{"formula": "the gas-phase protolysis TiCpCl3 + CH3OH → Ti(CH3O)CpCl2 + HCl", "xc": "r2SCAN-D4//ωB97X-D3(BJ)", "remark": "the same calculation in ωB97M-V missed its lab check on transition metals' reaction enthalpies", "reaction enthalpy ΔH_r (298 K) [kJ/mol]": -1.9}